- aqueous [V(C4H4O6)(H2O)4]⁺, octahedral, triplet, ligand bound by 1 alcohol O and 1 carboxyl O, protonated at alcohol O and carboxyl O; ligand, in any protonation state: L-tartrate: ωB97M-V/SMD//B3LYP-D4 with no outer waters Wiberg bond index (WBI) of the V–O(alcohol) bond to the ligand 0.84, Wiberg bond order of the V–O(carboxyl) bond 0.41, WBI_min(V–OH2) 0.27, highest Wiberg bond index (WBI) between V and a coordinated water molecule 0.34